Computed values

crystal; symmetry; system; method; theoretical E_gap [eV]
CsKLi2ZrSe4; P2; -1% uniaxial strain along [100]; DD-PBE0; 4.14